{"formula": "associated pair of Mg-on-Ga and Hf-on-Ga defects in wurtzite GaN, located at the 180° domain wall with wall plane (10-10)", "case": "zigzag IDB*, defect charge 0 e, positions (0.333, 0.667, 0) and (-0.667, -0.333, 0) in fractions of the non-polar parent unit cell, 1 defect/99 Å² of domain wall, wall constrained to stay flat while moving", "xc": "LDA on r²SCAN+rVV10 geometries", "remark": "not checked against measurements", "Ea for domain-wall motion past the defect (overall, easy direction) [eV]": 3.622, "highest overall energy barrier for domain-wall motion past the defect in the harder direction [eV]": 3.690, "Eb of the pristine domain wall (same wall area) [eV]": 3.459}
{"formula": "substitutional carbon impurity on a host site 3.9 Å below the stepped (10-15) face of ruthenium", "case": "C displaced from the lattice site after relaxation", "xc": "rev-vdW-DF2", "vertical position of C above the clean surface's outermost atoms [Å]": -2.37, "off-center displacement of C [Å]": 1.82, "C–Ru nearest-neighbour distance [Å]": 1.98, "q_Bader(C) [e]": -0.68, "greatest distance moved by a host atom [Å]": 0.13}
{"formula": "the gas-phase dissociative ionization e⁻ + AsMe2(SMe) → AsMe(SMe) + CH3⁺ + 2 e⁻", "xc": "ωB97M-V//ωB97X-D3(BJ)", "remark": "not checked against measurements", "0 K thermochemical threshold energy [eV]": 12.31}
{"formula": "SiO2 on Si(001) (model 4)", "case": "Si atom (bonded to 3 Si at 2.33 to 2.36 Å; 0.0 Å from the defect's centre; 1.1 Å into the Si from the interface) at a Si dangling bond (backed by three Si, a centre of the Pb family) (charge -1; 1.1 Å into the Si from the interface) in a stack", "xc": "HSE06 ΔSCF", "remark": "atoms' shifts narrowly missed their lab check; one small model of the interface; the frozen core made Si's shifts 12% too large in test molecules", "defect-induced shift in the Si 2p binding energy of the same atom [eV]": -1.66}
{"formula": "tungsten", "sg": "Im-3m, cubic", "case": "under (123)[11-1] shear, all other stress components relaxed", "xc": "PBEsol", "remark": "the same calculation in r2SCAN missed its lab check", "theoretical strength in shear τth (first local maximum of the Cauchy stress) [GPa]": 21.0}
{"formula": "amorphous oxide with a metal composition of In:Ga:Zn = 1:3:2", "case": "O atom (bonded to 3 Ga; to 3 Ga and 1 Zn without the defect; 3.94 Å from the defect) at interstitial H (charge -1; as H on metal; nearest metals Zn at 1.9 Å, In at 1.9 Å, Ga at 2.6 Å, In at 2.8 Å and Zn at 2.8 Å)", "xc": "HSE06 on r²SCAN geometries", "remark": "such values missed their lab check; a learned potential made the glass; usually not the lowest form at this charge; includes a lasting rearrangement of the glass", "¹⁷O quadrupolar coupling constant C_Q [MHz]": 5.09}
{"formula": "Pca2_1 HfO2:(Al,Y) with 6.25% Al and 6.25% Y on the cation sublattice and 3.12% charge-compensating V_O on the O sublattice", "case": "relaxed lattice parameters and positions (zero stress), one Hf28Al2Y2O62 SQS, no configurational averaging", "xc": "r²SCAN+rVV10", "remark": "the polar phase is strongly distorted", "mean static k value at fixed strain": 26.6, "static relative permittivity εr along the long axis a at constant strain": 19.1, "b-axis static k value at fixed strain": 27.8, "clamped static relative permittivity along the polar axis c": 32.8}
{"formula": "germanium", "sg": "Fd-3m, cubic", "case": "Ge primary knock-on atom (PKA), PKA coordinated by 4 Ge, 144-atom supercell, 0 K, recoil direction [-1 -0.32 -0.49], 54° from the direction to a bonded neighbor, impact parameter 0.6 Å with the Ge atom 4.7 Å ahead, single trajectory, PKA energy 14.3 eV", "xc": "PBEsol on r²SCAN geometries", "remark": "not checked against measurements", "maximum potential energy along the trajectory relative to the perfect crystal [eV]": 10.02}
{"formula": "Y in place of Hf at the 180° domain wall on (010) in polar orthorhombic (Pca21) HfO2", "case": "with the tetragonal pattern reversed and the polar layers in register, which is locally Pbca, charge -1, defect at (0, 0, 0) of the non-polar parent's cell, one defect per 53 Å² of wall, wall moving with oxygen staying in its cation tetrahedron", "xc": "r²SCAN+rVV10", "remark": "not checked against measurements", "Eb of the pristine domain wall (same wall area) [eV]": 2.124}
{"formula": "OH-terminated amorphous Al2O3 (7.2 OH nm⁻²)", "case": "reaction HexSH → C6H13S* + H* (by S-H scission; HexSH = hexanethiol), slab cell with a surface area of 1.11 nm²", "xc": "optB88-vdW//r²SCAN+rVV10", "remark": "r2SCAN+rVV10 missed its lab check on barriers; one patch of a glass that a learned potential made; the slab has a lower form", "ETS relative to the separated reactants [eV]": -0.50}
{"formula": "am-Ga2O3", "case": "O atom (bonded to 3 Ga; 3.23 Å from the defect) at interstitial H (charge +1; as a hydroxyl; nearest metals Ga at 2.4 Å, Ga at 2.5 Å, Ga at 2.7 Å, Ga at 3.1 Å and Ga at 3.3 Å)", "xc": "r²SCAN", "remark": "not checked against measurements; a learned potential made the glass; includes a lasting rearrangement of the glass; without the cell's charged background, about 0.2 eV higher per unit of positive charge; with the core hole its sign may differ", "initial-state O 1s core-level binding energy shift relative to the O average in the defect-free film [eV]": 0.58, "O 1s BE shift (initial state only, same atom, defective minus pristine) [eV]": 0.54}
{"formula": "the reaction BH3* → BH2* + H* on Ni(111)", "xc": "harmonic transition-state theory on rev-vdW-DF2", "remark": "this method missed its lab check on barriers", "log10 kf(200 °C) in s⁻¹": 11.6, "log10 kf(300 °C) in s⁻¹": 11.9, "log10 kf(400 °C) in s⁻¹": 12.2, "log10(k_rev/s⁻¹) at 300 °C, per site at unit coverages": 10.5, "log10 of the reaction probability per gas-surface collision at 300 °C": 0.0}
{"formula": "alpha-quartz SiO2", "sg": "P3221", "case": "Ge migration by the interstitial mechanism, path: the lowest for long-range travel along one line, charge +2", "xc": "DD-r²SCAN", "remark": "not checked against measurements", "Em [eV]": 0.11, "ΔVm (> 0 if the migration barrier rises under compression) [Å^3]": -2.1, "biaxial strain sensitivity of the activation energy for migration, (001) plane, tension positive [meV/%]": 9, "min. dE_m/dε over orientations (uniaxial stress ∥ [100], tensile ε > 0) [meV/%]": -34, "maximum strain derivative of the migration barrier over orientations, uniaxial stress along [100] (tensile strain positive) [meV/%]": 29}
{"formula": "gaseous GaMe(vinyl)", "case": "name: methyl(vinyl)gallium", "xc": "B2GP-PLYP-D3(BJ)//ωB97X-D3(BJ)", "remark": "not checked against measurements", "vertical ionization energy [eV]": 7.05, "adiabatic IE [eV]": 5.92, "EA (vertical) [eV]": 0.59, "EA (adiabatic) [eV]": 1.09, "VDE of the anion [eV]": 1.42}
{"formula": "Mo(321) with adsorbed MoO2Cl", "xc": "detailed balance with unit sticking on rev-vdW-DF2", "remark": "this method missed its lab check on binding energies", "log10 k_des (s⁻¹) at 200 °C": -51.6, "log10 k_des (s⁻¹) at 300 °C": -39.3, "log10 k_des (s⁻¹) at 400 °C": -30.7}
{"formula": "O-deficient site (V_O) with added F close to the a-SiO2/a-InGaZnO4 interface", "case": "within non-crystalline InGaZnO4, 1.3 Å from interface no. 1", "xc": "r²SCAN", "remark": "one site in one model; a lower structure may be missing; not checked against measurements", "binding energy versus interstitial F 5.1 Å into amorphous InGaZnO4, positive if bound, p-type limit with EF at the a-InGaZnO4 VBM [eV]": 0.60, "binding energy (positive if bound) relative to interstitial F 5.1 Å into the amorphous InGaZnO4, Fermi level at mid-gap of amorphous InGaZnO4 [eV]": 1.64, "binding energy of F relative to interstitial F at 5.1 Å into the amorphous InGaZnO4, positive for bound, EF at the a-InGaZnO4 CBM [eV]": 1.64}
{"formula": "the gas-phase dissociation CrO2Cl → CrOCl + O", "xc": "ωB97M-V//ωB97X-D3(BJ)", "remark": "not checked against measurements; unsure, as CCSD(T) disagrees", "energy required to break the bond at T = 0 K [eV]": 4.17}
{"formula": "tetragonal (P42/nmc) HfO2 with La on 12.5% of the cation sites, Ce on 6.25% of the cation sites and compensating vacancies on 3.12% of the O sites", "case": "stress-free, one quasi-random Hf26La4Ce2O62 cell", "xc": "r²SCAN+rVV10", "remark": "the tetragonal cell is distorted, and is tetragonal only on average", "mass density ρ [g/cm3]": 9.648}
{"formula": "amorphous AlOF (a-AlOF)", "case": "top Al atom (originally bonded to 4 F and 2 O) carrying 3 hfac (the surface has 3 F fewer), 1.39 nm² cell of a rebuilt version of the surface", "xc": "r²SCAN+rVV10", "remark": "a state may be metastable; crowded by its periodic images; one site of one small amorphous model", "atomic charge of Al from Bader analysis [e]": 2.61, "summed ligand Bader charge [e]": -2.66, "outward displacement of the Al atom [Å]": 2.51, "bond length from the Al atom to its nearest bonded surface atom [Å]": 1.82, "no. of Al-surface bonds left": 1}
{"formula": "wurtzite cadmium sulfide", "sg": "P63mc, hexagonal", "case": "Ge substituting for S, each chemical potential set to the energy per atom of the pure element", "xc": "HSE06", "remark": "not checked against measurements", "formation energy for EF in the middle of the band gap [eV]": 4.16, "favored charge state for the Fermi level at the gap center [e]": 1, "ΔEf(q = +4) with the Fermi energy at the VBM [eV]": 0.48, "ΔEf(q = +2) with the Fermi energy at the VBM [eV]": 2.02, "ΔEf(q = +1) with the Fermi energy at the VBM [eV]": 3.04, "ΔEf(q = 0) with the Fermi energy at the VBM [eV]": 4.23}
{"formula": "silicon", "case": "interstitial C atom complexed with a C substitutional, tetragonal (D2d) defect with net charge 0", "xc": "PBEsol at r²SCAN's lattice", "remark": "the ground state's spin is unsure", "length of the defect's C-C bond from a single-k-point calculation in a supercell of 64 sites [Å]": 1.421}
{"formula": "molybdenum disilicide", "sg": "I4/mmm, tetragonal", "case": "free-standing (110) nanofilm (thickness 0.68 nm), 3-monolayer film, J ∥ [1-1-1], 300 K", "xc": "r²SCAN", "remark": "not checked against measurements", "ballistic conductance divided by width (Gb/W) [G₀/nm]": 4.97, "ballistic conductance normalised to cross-sectional area [×10¹⁵ S/m²]": 0.567, "Sharvin conductance per unit area relative to the bulk value": 4.19, "electrical conductivity normalized to the bulk value for the same constant relaxation time": 2.87}
{"formula": "gaseous GeF3(SMe2)", "case": "name: (dimethyl sulfide)trifluorogermanium", "xc": "ωB97M-V//ωB97X-D3(BJ)", "remark": "not checked against measurements", "adiabatic IE [eV]": 6.81}
{"formula": "amorphous SiO_x (x = 1.5) in a supercell of composition Si44O66", "case": "one H2 molecule, site of lowest insertion energy in one supercell, nearest atom of the unperturbed glass 3.02 Å from its center, tightest contact H–O 2.67 Å, thermal motion neglected", "xc": "r²SCAN+rVV10", "remark": "the glass is a bond-switching model", "Bader charge q_mol of the molecule [e]": 0.00, "molecular bond length [Å]": 0.747, "maximum displacement d_max of any glass atom [Å]": 0.02, "E_strain (glass) [eV]": 0.00}